Calculated properties

formula	system	functional	average Si–C bond length over 3 bonds to the defect Si [Å]
4H-CSi	complex formed by substitutional Sc on the Si site and a Si antisite on the C site, 4H polytype, charge +3, Cs symmetry	HSE06 at r²SCAN's lattice	1.859